Task: estimate the DFT (PBEsol) result for InNaSe2 (#166) (+1.2% biaxial strain parallel to (0001)).
Answer: single-crystal elastic constant C33 56.63 GPa, single-crystal elastic constant C44 22.60 GPa, E_strained − E_unstrained 1.744 meV per atom, average in-plane stress (tensile positive) 1.170 GPa, VRH Poisson's ratio 0.245 and isotropic aggregate VP 3.735 km/s